Calculated properties

[transition-state theory on rev-vdW-DF2//r2SCAN+rVV10] methylated a-SiO2 representing SiOCH, with surface densities of 2.8 nm⁻² for Si-CH3 and 1.4 nm⁻² for OH, trimethylamine adsorbed, simulation cell cross-section 1.45 nm² (remark: not checked against measurements; one patch of a glass that a learned potential made; the slab may have a lower form): Arrhenius activation energy of molecular desorption (250 °C) = 0.68 eV, log10 of the rate constant of molecular desorption in s⁻¹ (150 °C) = 8.1, log10 of the rate constant of molecular desorption in s⁻¹ (250 °C) = 9.6, log10 of the rate constant of molecular desorption in s⁻¹ (350 °C) = 10.7, log10 of the rate constant of molecular desorption in s⁻¹ (450 °C) = 11.4
[dielectric-dependent range-separated hybrid r2SCAN] an adatom of Cu on free-standing monolayer 2H-MoS2: most stable charge with Fermi level in mid gap = 1 e, highest stable charge = 1 e, lowest stable charge = 0.00 e